{"formula": "Mn2Cu3", "sg": "I4/mmm, No. 139", "case": "-0.5% uniaxial strain along [100]", "xc": "DFT-PBEsol", "mean atomic volume [Å³/atom]": 12.3}
{"formula": "ZnTe", "sg": "F-43m", "case": "+0.8% biaxial strain in the (001) plane", "xc": "DFT-PBEsol", "ΔE vs. the undeformed cell [meV atom⁻¹]": 0.634, "average in-plane stress (tensile positive) [GPa]": 0.517}